r2SCAN + T-matrix and Boltzmann transport run on cubic gallium phosphide, Zn_Ga defect, charge -1, defect conc. 1E20 cm-3, w/o free-carrier scattering (remark: this method missed its lab check on dopants that give free carriers; the defect's scattering is probably a little low) finished: average phonon-defect scattering rate at 0.5 THz due to force-constant changes only = 0.0010 ns⁻¹, average phonon-defect scattering rate at 1 THz due to force-constant changes only = 0.017 ns⁻¹, average phonon-defect scattering rate at 1.5 THz due to force-constant changes only = 0.11 ns⁻¹, average phonon-defect scattering rate at 2 THz due to force-constant changes only = 0.63 ns⁻¹, average phonon-defect scattering rate at 3 THz due to force-constant changes only = 12 ns⁻¹
CCSD(T)//ωB97X-D3(BJ) run on dissociative electron ionization of gaseous Co(OAc) to rearranged OAc⁺ + Co + 2e⁻ (remark: not checked against measurements; spin-contaminated) finished: thermodynamic threshold energy at 0 K = 11.68 eV
HSE06 on r2SCAN geometries run on amorphous InGaZnO4 (cooled at 3 K/ps), In atom (with a share of the trapped electrons; neighbours O at 2.10, 2.16 and 2.29 Å; nearest metal Ga at 2.80 Å; 1.72 Å from the defect) at an O vacancy holding one H (charge -1; as H on metal; the missing O was bonded to 1 In, 1 Ga and 1 Zn; nearest metals In at 1.7 Å, Ga at 1.8 Å, Zn at 2.1 Å, Zn at 2.8 Å and Ga at 3.1 Å) (remark: such values missed their lab check, which had only other elements; a learned potential made the glass; metals trap two of the electrons, and in HSE06 such forms are almost never as stable as charge +1) finished: indium-115 quadrupolar coupling C_Q = -325 MHz, quadrupolar asymmetry = 0.38
RPBE ΔSCF on r2SCAN+rVV10 geometries run on clean Ir(111) surface, surface Ir atom (bonded to 9 Ir, and to C and Al of the adsorbate; 0.2 Å above the adsorbate-free surface's top heavy atom) beside intact adsorbed AlMe2Cl, 0.98 nm⁻² coverage (remark: its lab check passed, but had no case like this; partly dissociated, with a bond stretched by over 18%) finished: Ir 4f7/2 XPS peak position on a Fermi-referenced binding-energy scale calibrated with one measured line = 60.54 eV, Ir 4f7/2 BE shift from the substrate signal = -0.27 eV